Simulation summary

crystal, symmetry, method, result
Sc2HfB6, "P6/mmm, No. 191", DFT-r2SCAN, ΔH_f -0.97 eV per atom
Zr12PtIn3, "P4/mmm, No. 123", DFT-r2SCAN, occupation n_5p per In atom 2.5; band center ε_5p − E_F of occupied In states -2.25 eV